{"compound": "copper magnesium hafnium oxide Cu₂MgHfO₄", "space_group": "P3̄m1", "method": "PBEsol", "energy of formation [eV/atom]": -1.82}
{"compound": "yttrium indium nitride YInN₂", "space_group": "P4/mmm", "method": "LDA", "energy of formation [eV/atom]": -1.06}
{"compound": "Mo₂PTe₂", "space_group": "R3̄m", "method": "vdW-DF-cx", "remark": "doubtful: it includes the strain energy of another functional's geometry", "energy of formation [eV/atom]": -0.16}
{"compound": "Hf₄Mo₂BN", "space_group": "P3̄m1", "method": "RPBE", "remark": "doubtful: it includes the strain energy of another functional's geometry", "energy of formation [eV/atom]": -0.27}
{"compound": "GaIn₄P₄As", "space_group": "R3m", "method": "r2SCAN", "energy of formation [eV/atom]": -0.37}
{"compound": "titanium tantalum carbide TiTaC", "space_group": "P3m1", "method": "PET-OMat-S (machine-learned potential)", "energy of formation [eV/atom]": -0.64}
{"compound": "Fe₂CoNi intermetallic", "space_group": "Pmm2", "method": "PBE", "remark": "doubtful: it includes the strain energy of another functional's geometry", "energy of formation [eV/atom]": 0.01}
{"compound": "Cd₃PSb", "space_group": "Pmm2", "method": "PBEsol", "energy of formation [eV/atom]": 0.07}